DFT results

amorphous InGaZnO4 (cooled at 270 K/ps), O atom (bonded to 4 Zn at 1.91 to 2.08 Å), defect-free, quenched sample 2 by r2SCAN with semicore states (remark: such values missed their lab check; a learned potential made the glass) => electric quadrupole coupling constant C_Q of the O-17 nucleus 2.87 MHz